Simulation summary

With HSE06 ΔSCF on r2SCAN+rVV10 geometries, we obtain for a C atom (in C2H6N; bonded to 3 H and N; C-N 1.45 Å) of reacted ZrCp(NMe2)3 (split into C9H17N2Zr (on Al and N) and C2H6N (on Al)) on clean (10-10)-oriented AlN surface (0.59 nm⁻² coverage) (remark: its lab check passed, but had no case like this; other products may be lower) a C 1s core-level binding energy (CLBE, from the surface's pre-adsorption vacuum level, aligned to one measured peak) of 289.97 eV. With PBEsol, we obtain for Mo substituting for Al at the Σ5 (310)[001] symmetric tilt grain boundary in θ-CuAl2 (one solute atom per 0.91 nm²) (remark: not checked against measurements) a Rice-Wang strengthening energy per solute atom (positive = strengthening, negative = embrittling), solute in its most stable site on either fracture surface of 0.16 eV. Calculations on an O atom (bonded to 2 In and 1 Ga; 3.93 Å from the defect) at interstitial H (charge -1; as a hydroxyl; nearest metals Zn at 2.3 Å, In at 2.5 Å, Zn at 2.6 Å, In at 2.8 Å and In at 2.8 Å) in In-Ga-Zn oxide (amorphous, 2:1:3 metal atomic ratio) with r²SCAN (remark: such values missed their lab check; a learned potential made the glass; it may ionize in a larger cell; metals trap two of the electrons, and in HSE06 such forms are almost never as stable as charge +1) yield a ¹⁷O quadrupole coupling constant (C_Q) of 4.04 MHz and a η_Q of 0.78. With r2SCAN+rVV10, we obtain for the reaction C-C + HBr → C-Br + H-C of one molecule with one C-C bond in a-C:H with a hydrogen content of 36 at.% (simulation cell C96H54) (minimum over the sampled bonds of this type) (remark: this method missed its lab check on reaction energies; the glass is a bond-switching model; the search may have missed a lower form) a product-state energy with the free molecule plus empty glass as the zero of energy (negative = more stable) of -1.05 eV. With ωB97M-V//ωB97X-D3(BJ), we obtain for the gas-phase abstraction RuCl4 + CH3 → RuCl3 + CH3Cl a highest-TS Eckart tunneling factor at 100 °C (quartet path) of 1, a highest-TS Eckart tunneling factor at 200 °C (quartet path) of 1, a highest-TS Eckart tunneling factor at 300 °C (quartet path) of 1 and a highest-TS Eckart tunneling factor at 400 °C (quartet path) of 1. Calculations on a Zn atom (bonded to 4 O at 1.94 to 2.05 Å) in amorphous Ga-Zn oxide (Ga:Zn = 1:2) (defect-free, quenched sample 6) with LAK on r2SCAN geometries (remark: such values missed their lab check; a learned potential made the glass) yield a ⁶⁷Zn NQCC (C_Q) of 20.6 MHz. Calculations on Se on Si's site next to interstitial H in diamond cubic Si [Fd-3m] (charge 0, spin 1/2, about C3v symmetry, nucleus: Si with 4 Si at 2.36 Å, 5.86 Å from the atom with the most spin, mean of 6 alike) with PBEsol on HSE06 geometries (remark: the cell is far too small for this state; the isotropic part lacks core polarization) yield a ²⁹Si a_iso of -14.4 MHz and an anisotropic part b of the silicon-29 hyperfine interaction (where A∥ = a + 2b) of -0.45 MHz. Calculations on Si–O bond cleavage in the borosilicate glass cluster model Si(OH)3–OB(OH)3⁻ by aqueous H2PO4⁻ (associative pathway, 3 additional explicit waters, etchant concentration 1 mol/L) with LC-ωPBE-D3(BJ)/SMD//B3LYP-D4 (remark: this method missed its lab check; continuum solvation is poor at so high a charge) yield a Δ‡G at 25 °C (greatest increase from the reactants or any preceding local minimum) of 49.8 kJ/mol and a base-10 logarithm of the per-bond Eyring rate in s⁻¹ at 25 °C and an etchant concentration of 1 mol L⁻¹ of 4.1. Calculations on the reaction CH3CH2OH* → CH2CH2OH* + H* on Ru(0001) precovered with 5.9 CH3 per nm² (1.02 nm² cell) with harmonic transition-state theory on RPBE//rev-vdW-DF2 yield a base-10 logarithm of the per-site reverse rate constant in s⁻¹ at 300 °C and unit coverages of 5.2 and a log10 of the reactive sticking coefficient at 300 °C, neglecting site blocking by the layer of -17.5. Calculations on gaseous PtHMe(cod) (name: (1,5-cyclooctadiene)hydrido(methyl)platinum) with ωB97X-D3(BJ) yield a charge on the Pt atom from Hirshfeld population analysis (HPA) of 0.27 e, a Hirshfeld charge on the terminal H atom bonded to the central Pt of -0.11 e, a charge on the methyl ligand from Hirshfeld population analysis of -0.22 e and a Hirshfeld charge on the 1,5-cyclooctadiene ligand of 0.05 e. With optB88-vdW//rev-vdW-DF2, we obtain for Si2H6* → 2 SiH3* on Cl-precovered, Si-terminated CoSi2(111) (9.9 Cl nm⁻²) (supercell area of 1.12 nm²) (remark: the same calculation in rev-vdW-DF2 missed its lab check on clean surfaces' barriers; the surface itself rearranges; the layer has a lower arrangement that the search missed; the layer rearranges into a higher form than its reference, and a lower one may exist; may include a further rebuilding of the surface; no saddle, and the path may rise further) a proposed-path barrier height above the adsorbed initial state of 4.21 eV. Calculations on the band of the symmetric C-H stretch of CH3 bonded to Si (2 modes per cell) at the reacting site after the step SiMe3* → SiMe2* + Me* (earlier: SiMe3(NMe2) dissociates at its bond to NMe2) on clean Al(111) (1.1 nm² surface cell) with PBEsol (remark: not checked against measurements; the product may have lower forms) yield an integrated IR absorption intensity per cell, polarised along the surface normal of 7.7 km/mol.